Simulation summary

Crystal & System & Theory & Remark & Result \\
\hline
gaseous OsBr & name: osmium monobromide & B2GP-PLYP-D3(BJ)//ωB97X-D3(BJ) & - & ΔE(quartet → sextet) excluding zero-point energy 0.25 eV \\
amorphous indium gallium oxide with an atomic In:Ga ratio of 3:1 & O atom (neighbours In at 2.08 Å (which has 4 O), In at 2.09 Å (5 O), In at 2.63 Å (6 O); 3.28 Å from the defect) at an O vacancy (charge 0; the missing O was bonded to 3 In and 1 Ga; nearest metals In at 1.9 Å, In at 2.2 Å, In at 2.5 Å, Ga at 3.1 Å and Ga at 3.5 Å) & r2SCAN meta-GGA & not checked against measurements; a learned potential made the glass; it may ionize in a larger cell; includes a lasting rearrangement of the glass; with the core hole its sign may differ & initial-state O 1s core-level binding energy shift relative to the O average in the defect-free film -0.83 eV; initial-state chemical shift of the O 1s XPS binding energy from the same atom's defect-free value -0.92 eV \\